First-principles data

Compound & System & Method & Remark & Result \\
\hline
cuprite cuprous oxide & complex of Zn substituting for Cu and an O-site vacancy, charge +1, atom: Cu with 1 O at 1.93 Å, 2 Cu at 2.42 to 2.43 Å and 1 Zn at 2.48 Å, 1.5 Å from the defect & r²SCAN ΔSCF & such values missed their lab check, which had only other elements & Cu 2p core-level shift (CLS) referenced to the ideal bulk crystal 0.76 eV; initial-state contribution to the Cu 2p core-level shift relative to the perfect crystal 0.81 eV; final-state contribution to the Cu 2p core-level shift relative to the perfect crystal -0.05 eV \\
alpha-quartz silica & complex of Ge substituting for Si and a Cu interstitial defect, charge +1, atom: Cu with 2 O at 1.92 Å, part of the defect & r²SCAN ΔSCF & such values missed their lab check, which had only other elements & Cu 2p core-level binding energy shift relative to interstitial Cu in charge state +1 -0.12 eV; initial-state component of the Cu 2p XPS chemical shift, referenced to the copper interstitial in the +1 charge state -0.09 eV; final-state component of the Cu 2p CLS (vs. Cu_i with q = +1) -0.03 eV \\
gallium arsenide & complex of Cu substituting for Ga and Se substituting for As, charge -1, atom: Cu with 3 As at 2.35 Å and 1 Se at 2.46 Å, part of the defect & HSE06 ΔSCF on r²SCAN geometries & such values missed their lab check, which had only other elements; one k-point can split like atoms by about 0.3 eV & Cu 2p core-level binding energy shift relative to substitutional Cu on the Ga site in charge state -2 0.29 eV \\